First-principles data

Hf5TiIn6 [Immm] by r2SCAN meta-GGA → volume 21.0 Å³/atom
CaMgNi3B [P6/mmm] by r2SCAN meta-GGA → volume 13.8 Å³/atom
TlAgZrSe3 [P2_1/m] by r2SCAN+rVV10 → volume 25.2 Å³/atom
Ba2YPtO6 [Fm-3m] by r2SCAN meta-GGA → volume 14.6 Å³/atom
Rb3Na2MgF9 [P-3m1] by r2SCAN meta-GGA → volume 15.6 Å³/atom
ordered Rb0.5K1.5ZnSn [Pm] by r2SCAN meta-GGA → volume 36.5 Å³/atom
Ag2PbSnCl6 [R3] by r2SCAN+rVV10 → volume 26.8 Å³/atom
Sc7Cu2Se2 [Imm2] by r2SCAN meta-GGA → volume 20.2 Å³/atom
ScCo2NiC [P4/mmm] by r2SCAN meta-GGA → volume 11.4 Å³/atom
Rb2TiSe3 [P-1] by r2SCAN+rVV10 → volume 34.2 Å³/atom
CsCuCo2Cl6 [C2/c] by r2SCAN+U+rVV10 → volume 24.9 Å³/atom
Sr4AuN [I4_1/a] by r2SCAN meta-GGA → volume 33.4 Å³/atom
K3Mg2AsO6 [C2/m] by r2SCAN meta-GGA → volume 12.2 Å³/atom
RbBa2NpO5 [Immm] by r2SCAN meta-GGA → volume 19.8 Å³/atom
Ti3In [Pm-3n] by r2SCAN meta-GGA → volume 18.1 Å³/atom
LaRh3Sb [Cmcm] by r2SCAN meta-GGA → volume 19.2 Å³/atom
La2MnCuAs2O2 [P-4m2] by r2SCAN meta-GGA → volume 18.6 Å³/atom
Ti2Sb [Pnma] by r2SCAN meta-GGA → volume 18.8 Å³/atom
Ba3SrCa2S6 [C2/m] by r2SCAN+rVV10 → volume 28.3 Å³/atom
K2NaNpF6 [P2_1/c] by r2SCAN meta-GGA → volume 17.4 Å³/atom
Li4Tm3YSe8 [R-3m] by r2SCAN meta-GGA → volume 22.6 Å³/atom
BiPd6O8 [Fm-3m] by r2SCAN meta-GGA → volume 14.9 Å³/atom
BaZrSe3 [Pnma] by r2SCAN+rVV10 → volume 28.1 Å³/atom
Y2ZrIn [P4/mmm] by r2SCAN meta-GGA → volume 27.6 Å³/atom